Computed values

We ran ωB97X-D3(BJ) on gas-phase ligand exchange between MoI4 and Al(CH3)3 to form Mo(CH3)I3 and Al(CH3)2I and found that its interatomic distance R(Mo-C) of the newly created bond in the first product is 2.05 angstrom, its Mayer bond order (MBO) of the newly formed Mo–C bond in the first product is 1.16, its partial atomic charge (Hirshfeld) on Mo in product 1 is 0.43 e, its interatomic distance R(Al-I) of the newly created bond in the second product is 2.47 angstrom, its Mayer bond order of the new Al-I bond in the second product is 1.13 and its Hirshfeld charge on Al in the second product is 0.53 e.
When the transition state of the gas-phase protolysis MoH2Cp2 + N2H4 → MoH2(NH2NH)Cp + CpH (singlet pathway) is calculated with ωB97X-D3(BJ), the r(Mo–C) for the bond being broken is 2.83 angstrom, the Mo-C Mayer bond order (breaking bond) is 0.44, the r(H–N) for the bond being broken is 1.37 angstrom, the H-N Mayer bond order (breaking bond) is 0.33, the incipient Mo–N bond distance is 2.06 angstrom and the BO_Mayer(Mo–N) of the forming bond is 1.11.
When gaseous MoMeF (name: fluoro(methyl)molybdenum) is calculated with ωB97X-D3(BJ), the Mo–C distance is 2.096 angstrom, the Mo–F distance is 1.884 angstrom and the angle subtended at Mo by C and F is 124 degrees.
We ran ωB97X-D3(BJ) on gaseous MoMe2 (name: dimethylmolybdenum) and found that its center-to-ligand Mo-C separation is 2.107 angstrom and its carbon–molybdenum–carbon angle is 117 degrees.
We ran ωB97X-D3(BJ) on gas-phase ligand exchange between MoOCl4 and Zn(C2H5)2 to form MoO(C2H5)Cl3 and Zn(C2H5)Cl and found that its interatomic distance R(Mo-C) of the newly created bond in the first product is 2.16 angstrom, its Mayer bond order (MBO) of the newly formed Mo–C bond in the first product is 1.00, its partial atomic charge (Hirshfeld) on Mo in product 1 is 0.80 e, its interatomic distance R(Zn-Cl) of the newly created bond in the second product is 2.11 angstrom, its Mayer bond order of the new Zn-Cl bond in the second product is 1.02 and its Hirshfeld charge on Zn in the second product is 0.50 e.
When the gas-phase reaction Mo(MeCp)(CO)2(NO) + SiH(NH2)3 → MoH(CO)2(NO) + Si(NH2)3(cyclo[C(CH3)CHCHCHCH]) (second reactant: a molecular model of a hydride on nitride; surface modeled: silicon nitride) is calculated with ωB97X-D3(BJ), the length of the reacting Mo–C bond in the first reactant is 2.33 angstrom, the Mo-C Mayer BO (reacting bond, reactant 1) is 1.75, the Hirshfeld atomic charge on molybdenum in reactant 1 is 0.35 e, the r(Si-H) for the reacting bond of reactant 2 is 1.49 angstrom, the Mayer bond index for the Si-H bond that reacts in the second reactant is 0.95 and the Hirshfeld partial charge on the Si atom of the second reactant is 0.42 e.
We ran ωB97X-D3(BJ) on the product complex of the gas-phase protolysis Mo(CH2CHCH2)Cp(CO)2 + CH3OH → Mo(CH3O)Cp(CO)2 + CH3CHCH2 (singlet) and found that its interatomic distance R(Mo-C) for the bond cleaved during the reaction is 2.30 angstrom, its Mayer bond order for the molybdenum–carbon bond that undergoes cleavage in the reaction is 1.33, its interatomic distance R(H-O) for the bond cleaved during the reaction is 3.36 angstrom, its Mayer bond order for the hydrogen–oxygen bond that undergoes cleavage in the reaction is 0.00, its Mo–O separation for the bond created by the reaction is 2.04 angstrom and its Mayer bond index of the Mo-O bond that the reaction creates is 0.76.
We ran ωB97X-D3(BJ) on gaseous MoMe3 (name: trimethylmolybdenum) and found that its center-to-ligand Mo-C separation is 2.097 angstrom and its carbon–molybdenum–carbon angle is 114 degrees.
When the transition state of the gas-phase reaction Mo(MeCp)(CO)2(NO) + SiH(NH2)3 → MoH(CO)2(NO) + Si(NH2)3(cyclo[C(CH3)CHCHCHCH]) (singlet path; second reactant: a molecular model of a hydride on nitride; surface modeled: silicon nitride) is calculated with ωB97X-D3(BJ) (remark: another of the model's groups binds in the highest saddle, which may lie too low), the r(Mo–C) for the bond being broken is 2.47 angstrom, the Mo-C Mayer bond order (breaking bond) is 0.54, the r(Si–H) for the bond being broken is 1.62 angstrom, the Si-H Mayer bond order (breaking bond) is 0.59, the incipient Mo–H bond distance is 1.92 angstrom and the BO_Mayer(Mo–H) of the forming bond is 0.36.
When an intermediate of the gas-phase ligand exchange Mo(CH2CHCH2)Cp(CO)2 + AlH3 → MoHCp(CO)2 + AlH2(CH2CHCH2) (singlet state, after bond formation but before bond cleavage) is calculated with ωB97X-D3(BJ), the interatomic distance R(Mo-C) for the bond cleaved during the reaction is 2.30 angstrom, the Mayer bond order for the molybdenum–carbon bond that undergoes cleavage in the reaction is 0.93, the interatomic distance R(Al-H) for the bond cleaved during the reaction is 1.86 angstrom, the Mayer bond order for the aluminum–hydrogen bond that undergoes cleavage in the reaction is 0.35, the Mo–H separation for the bond created by the reaction is 1.73 angstrom and the Mayer bond index of the Mo-H bond that the reaction creates is 0.58.
We ran ωB97X-D3(BJ) on the reactant complex of the gas-phase ligand exchange Mo(CH2CHCH2)Cp(CO)2 + Al(CH3)3 → Mo(CH2CHCH2)(CH3)(CO)2 + Al(CH3)2Cp (2S+1 = 1) and found that its interatomic distance R(Mo-C) for the bond cleaved during the reaction is 2.29 angstrom, its Mayer bond order for the molybdenum–carbon bond that undergoes cleavage in the reaction is 2.00, its interatomic distance R(Al-C) for the bond cleaved during the reaction is 1.98 angstrom, its Mayer bond order for the aluminum–carbon bond that undergoes cleavage in the reaction is 1.04, its Mo–C separation for the bond created by the reaction is 4.43 angstrom and its Mayer bond index of the Mo-C bond that the reaction creates is 0.00.
We ran ωB97X-D3(BJ) on the product complex of the gas-phase protolysis Mo(CH2CHCH2)Cp(CO)2 + CH3OH → Mo(CH2CHCH2)(CH3O)(CO)2 + CpH (2S+1 = 1) and found that its interatomic distance R(Mo-C) for the bond cleaved during the reaction is 2.25 angstrom, its Mayer bond order for the molybdenum–carbon bond that undergoes cleavage in the reaction is 2.47, its interatomic distance R(H-O) for the bond cleaved during the reaction is 2.16 angstrom, its Mayer bond order for the hydrogen–oxygen bond that undergoes cleavage in the reaction is 0.00, its Mo–O separation for the bond created by the reaction is 2.13 angstrom and its Mayer bond index of the Mo-O bond that the reaction creates is 0.69.
We ran ωB97X-D3(BJ) on gaseous MoMe2⁺ (quartet, cation of: dimethylmolybdenum) and found that its center-to-ligand Mo-C separation is 2.047 angstrom and its carbon–molybdenum–carbon angle is 114 degrees.
When the transition state of the gas-phase ligand exchange MoH2Cp2 + AlH3 → MoH3Cp + AlH2Cp (2-step reaction in the singlet state, step 1) is calculated with ωB97X-D3(BJ), the interatomic distance R(Mo-C) for the bond cleaved during the reaction is 2.20 angstrom, the Mayer bond order for the molybdenum–carbon bond that undergoes cleavage in the reaction is 2.00, the interatomic distance R(Al-H) for the bond cleaved during the reaction is 1.60 angstrom, the Mayer bond order for the aluminum–hydrogen bond that undergoes cleavage in the reaction is 0.77, the Mo–H separation for the bond created by the reaction is 2.37 angstrom and the Mayer bond index of the Mo-H bond that the reaction creates is 0.18.
We ran ωB97X-D3(BJ) on the transition state of the gas-phase ligand exchange Mo(CH2CHCH2)Cp(CO)2 + AlH3 → MoHCp(CO)2 + AlH2(CH2CHCH2) (singlet path, step 1 of 2) and found that its interatomic distance R(Mo-C) for the bond cleaved during the reaction is 2.35 angstrom, its Mayer bond order for the molybdenum–carbon bond that undergoes cleavage in the reaction is 1.38, its interatomic distance R(Al-H) for the bond cleaved during the reaction is 1.61 angstrom, its Mayer bond order for the aluminum–hydrogen bond that undergoes cleavage in the reaction is 0.69, its Mo–H separation for the bond created by the reaction is 2.31 angstrom and its Mayer bond index of the Mo-H bond that the reaction creates is 0.21.
We ran ωB97X-D3(BJ) on the gas-phase reaction MoH2Cp2 + Si(OH)(NH2)3 → MoH2(OSi(NH2)3)Cp + CpH (second reactant: a molecular model of a silanol on nitride; surface modeled: silicon nitride) and found that its length of the reacting Mo–C bond in the first reactant is 2.22 angstrom, its Mo-C Mayer BO (reacting bond, reactant 1) is 2.41, its Hirshfeld atomic charge on molybdenum in reactant 1 is 0.35 e, its r(H-O) for the reacting bond of reactant 2 is 0.96 angstrom and its Mayer bond index for the H-O bond that reacts in the second reactant is 0.94.
When the transition state of the gas-phase ligand exchange Mo(CH2CHCH2)Cp(CO)2 + Zn(C2H5)2 → Mo(C2H5)Cp(CO)2 + Zn(CH2CHCH2)(C2H5) (2-step reaction in the singlet state, step 1) is calculated with ωB97X-D3(BJ), the interatomic distance R(Mo-C) for the bond cleaved during the reaction is 2.22 angstrom, the Mayer bond order for the molybdenum–carbon bond that undergoes cleavage in the reaction is 1.02, the interatomic distance R(Zn-C) for the bond cleaved during the reaction is 1.98 angstrom, the Mayer bond order for the zinc–carbon bond that undergoes cleavage in the reaction is 0.97, the Mo–C separation for the bond created by the reaction is 3.42 angstrom and the Mayer bond index of the Mo-C bond that the reaction creates is 0.04.
When the transition state of the gas-phase ligand exchange MoHCp(CO)3 + AlH3 → MoH2(CO)3 + AlH2Cp (2-step reaction in the singlet state, step 1) is calculated with ωB97X-D3(BJ), the interatomic distance R(Mo-C) for the bond cleaved during the reaction is 2.42 angstrom, the Mayer bond order for the molybdenum–carbon bond that undergoes cleavage in the reaction is 1.28, the interatomic distance R(Al-H) for the bond cleaved during the reaction is 1.61 angstrom, the Mayer bond order for the aluminum–hydrogen bond that undergoes cleavage in the reaction is 0.73, the Mo–H separation for the bond created by the reaction is 2.30 angstrom and the Mayer bond index of the Mo-H bond that the reaction creates is 0.20.
When the gas-phase ligand exchange Mo(CH2CHCH2)Cp(CO)2 + AlH3 → MoHCp(CO)2 + AlH2(CH2CHCH2) is calculated with ωB97X-D3(BJ), the length of the reacting Mo–C bond in the first reactant is 2.20 angstrom, the Mo-C Mayer BO (reacting bond, reactant 1) is 1.98, the Hirshfeld atomic charge on molybdenum in reactant 1 is 0.38 e, the r(Al-H) for the reacting bond of reactant 2 is 1.59 angstrom, the Mayer bond index for the Al-H bond that reacts in the second reactant is 0.95 and the Hirshfeld partial charge on the Al atom of the second reactant is 0.49 e.
We ran ωB97X-D3(BJ) on gaseous MoEtCl4 (name: tetrachloro(ethyl)molybdenum) and found that its center-to-ligand Mo-C separation is 2.106 angstrom, its shortest center-to-ligand Mo-Cl distance is 2.230 angstrom, its largest Mo–Cl separation between centre and ligand is 2.288 angstrom, its narrowest C–Mo–Cl angle is 83 degrees, its widest C–Mo–Cl angle is 129 degrees and its smallest Cl–Mo–Cl bond angle is 90 degrees.